Calculated properties

With vdW-DF, we obtain for GeS2 (space group P42/nmc) a bulk elastic modulus of 28 GPa. When GeS2 (amorphous) is measured, the bulk modulus is 13.5 GPa.
With MS-PBEl, we obtain for GaNiMgSr(112̄0) (space group No. 160) (film 8.5 angstroms in thickness) a density of states within about 0.2 eV of the Fermi energy of 0.690 states/eV per atom.
With r2SCAN, we obtain for Al_Sn in SnRu₂Cr (space group No. 166) (1-in-8 replacement) a density of states within about 0.4 eV of the Fermi energy of 0.333 states/eV per atom, a cell spin magnetic moment of 0.000 μ_B and a maximum local spin moment of 2.624 μ_B.
With M05, we obtain for Ta substituting for U in Cs2US4 (space group I4/mmm) (1 in 5) a maximum local spin moment of 0.109 μ_B.
Calculations on K_Sr (site 2 of 2) in Ta₂ScSr₃O₉ (space group No. 164) (1-in-6 replacement) with PBEsol yield an energy of substitution of 0.78 eV.
With r²SCAN+D4, we obtain for GaTeSiAs (space group No. 156) (remark: doubtful) an electron band mass of 0.12 m_e.
Calculations on Hg₆AsP₃Cl₄ (space group No. 1) with r²SCAN+D3(BJ) yield a computed energy band gap of 1.15 eV.
With AM05, we obtain for BiCoZr₃(001) (space group No. 11) (film 13.9 angstroms in thickness) a density of states within about 0.2 eV of the Fermi energy of 0.960 states/eV per atom.
Calculations on Zn₂AuMg(100) (space group No. 139) (film 10.1 angstroms in thickness) with r²SCAN+SOC (remark: doubtful) yield a work function of 4.22 eV.
With LDA, we obtain for IrV₅(010) (space group No. 65) (film 12.5 angstroms in thickness) (remark: doubtful: it includes the strain energy of another functional's geometry) a surface energy per unit area of 3.65 J m-2.
With HISS+SOC, we obtain for the (11-20) surface of CaLa2ZrO6 (space group R-3) (11.9 Å film) an ionisation energy of 6.71 eV.
With HISS, we obtain for Cr_V (site 2 of 2) in Mo₈V₃ (space group No. 12) (1-in-9 replacement) a density of states within about 0.4 eV of the Fermi energy of 0.403 states/eV per atom.
With HSE06, we obtain for Br_Se in ordered GeSe₀.₂₅Te₀.₇₅ (space group No. 8) (1-in-4 replacement) (remark: doubtful: it includes the strain energy of another functional's geometry) an energy of substitution of 0.77 eV.
With HSE06, we obtain for Cs₄F₃Br (space group No. 47) a heat of formation of -2.46 eV/atom.
With r2SCAN, we obtain for In4Al4P6SbAs (space group Cm) a cell volume per atom of 24.3 A^3/atom.
Calculations on Sn_Se in germanium diselenide (space group No. 122) (1-in-32 replacement) with PBEsol yield an energy of substitution of 0.68 eV.
Calculations on a sheet of TiS2 with r2SCAN yield a cell parameter a of 3.425 angstrom and an out-of-plane distance between the outermost atoms of 2.803 angstrom.
With LDA, we obtain for ordered Si₃.₅Ge₁.₅C₂ (space group No. 1) a density of states within about 0.4 eV of the Fermi energy of 0.106 states/eV per atom.
With LDA, we obtain for Sn₄Ni₂Pd(001) (space group No. 12) (film 5.1 angstroms in thickness) (remark: doubtful: it includes the strain energy of another functional's geometry) a surface energy per unit area of 1.26 J m-2.
Calculations on neutral V_N (next to 4 Hf and 2 Sc) in Hf₃ScN₄ (space group No. 221) (periodic cell with 32 atoms) with HSE06 yield a density of states within about 0.4 eV of the Fermi energy of 0.260 states/eV per atom.
Calculations on neutral Mo_Ti (site 2 of 2) in Al₅MoTi₂ (space group No. 123) (32-site supercell, all Δμ = 0 relative to the elemental phases) with r2SCAN yield an E_form of 0.42 eV.
Calculations on a nanosheet of ordered Hf₀.₇₅Ti₀.₂₅Se₂ (space group No. 10) (1 ML) with HSE06+D3 yield an ionisation energy of 5.91 eV.
Calculations on Ge₆C (space group No. 160) with optB88-vdW yield a density of states within about 0.4 eV of the Fermi energy of 0.093 states/eV per atom.
With PBEsol, we obtain for neutral Pb_Ru in Ru₂PbO₆ (space group No. 162) (periodic cell with 27 atoms) (remark: doubtful) a cell spin magnetic moment of 0.129 μ_B and a maximum local spin moment of 0.698 μ_B.
With optB86b-vdW, we obtain for Sb_W in ordered W₀.₂₅Mo₀.₇₅Se₂ (space group No. 187) (1-in-4 replacement) (remark: doubtful: the moment doesn't fit the electron count, so bands are partly filled on this k-mesh) a cell spin magnetic moment of 0.778 μ_B and a maximum local spin moment of 0.147 μ_B.
With HSE06, we obtain for Pb₈Sc₃Zr₅ (space group No. 8) (remark: doubtful: it includes the strain energy of another functional's geometry) a ΔH_mix relative to ScPb (Pnma) and ZrPb (Pnma) of -4.999 meV/atom.
With optB86b-vdW, we obtain for TiHf₂Zr₃Ge₂P (space group No. 38) (remark: doubtful: it includes the strain energy of another functional's geometry) a heat of formation of -0.91 eV/atom.
With PBEsol, we obtain for MgZnSc4Se8 (space group F-43m) a heat of formation of -1.48 eV/atom.
With LDA, we obtain for V₂MgCa₂O₈ (space group No. 166) (remark: doubtful: it includes the strain energy of another functional's geometry) a heat of formation of -2.97 eV/atom.
With HSE06, we obtain for neutral V_Sc (site 3 of 3) in Al₄AuSc₅ (space group No. 123) (periodic cell with 40 atoms) a density of states within about 0.4 eV of the Fermi energy of 0.400 states/eV per atom.
With HSE06, we obtain for neutral V_Cl in TlCaSbCl₆ (space group No. 149) (27-site supercell, all Δμ = 0 relative to the elemental phases) (remark: doubtful: it includes the strain energy of another functional's geometry) an E_form of 2.65 eV.
Calculations on neutral V_Zr (site 1 of 4) in Zr₂B (space group No. 160) (periodic cell with 24 atoms) with LDA yield a density of states within about 0.4 eV of the Fermi energy of 0.825 states/eV per atom.